| Compound | Symmetry | Functional | Remark | Result |
|---|---|---|---|---|
| MgCrO3 | P-1, triclinic | r2SCAN+U | the magnetic order is undecided | highest magnetic moment on any atom 1.68 μ_B; magnetic polarization J 0.48 T; energy of the lowest non-ferromagnetic order relative to the ferromagnetic state 1 meV per magnetic atom |
| BaTcO3 | Pm-3m, cubic | r2SCAN | - | highest magnetic moment on any atom 1.49 μ_B; magnetic polarization J 0.00 T; energy of the lowest non-ferromagnetic order relative to the ferromagnetic state -411.7 meV per magnetic atom |
| Li2NpAs2 | I4/mmm | PBE | - | highest magnetic moment on any atom 3.59 μ_B; magnetic polarization J 0.00 T; absolute spin polarisation at the Fermi level 0.0 %; energy of the lowest non-ferromagnetic order relative to the ferromagnetic state -25 meV per magnetic atom |
| Rb3Co4F12 | P4/mmm | r2SCAN | - | highest magnetic moment on any atom 2.83 μ_B; magnetic polarization J 0.00 T |
| CsCrP2S7 | C2, monoclinic | r2SCAN | - | highest magnetic moment on any atom 2.73 μ_B; magnetic polarization J 0.00 T; energy of the lowest non-ferromagnetic order relative to the ferromagnetic state -6 meV per magnetic atom |
| TlVWCl6 | P3m1, trigonal | r2SCAN+U | - | highest magnetic moment on any atom 2.43 μ_B; magnetic polarization J 0.00 T; energy of the lowest non-ferromagnetic order relative to the ferromagnetic state -201 meV per magnetic atom |
| AgCuF3 | C2/c, monoclinic | r2SCAN | - | highest magnetic moment on any atom 0.74 μ_B; magnetic polarization J 0.00 T |
| KNa2CrO4 | I-42m | r2SCAN+U | - | highest magnetic moment on any atom 0.78 μ_B; magnetic polarization J 0.00 T; energy of the lowest non-ferromagnetic order relative to the ferromagnetic state -1 meV per magnetic atom |
| K2CuF5 | Pnma, orthorhombic | r2SCAN | - | highest magnetic moment on any atom 1.15 μ_B; magnetic polarization J 0.00 T; energy of the lowest non-ferromagnetic order relative to the ferromagnetic state -99 meV per magnetic atom |
| Li3Fe3Te2O12 | P2, monoclinic | r2SCAN | - | highest magnetic moment on any atom 3.87 μ_B; magnetic polarization J 0.28 T; energy of the lowest non-ferromagnetic order relative to the ferromagnetic state -51 meV per magnetic atom |
| La4Mg3FeNi16 | P-43m, cubic | r2SCAN | - | highest magnetic moment on any atom 3.36 μ_B; magnetic polarization J 0.23 T; absolute spin polarisation at the Fermi level 71 %; energy of the lowest non-ferromagnetic order relative to the ferromagnetic state 44.2 meV per magnetic atom |
| ThUPdPt5 | P4/mmm, tetragonal | r2SCAN | the magnetic order is undecided | highest magnetic moment on any atom 2.09 μ_B; magnetic polarization J 0.19 T; absolute spin polarisation at the Fermi level 88 % |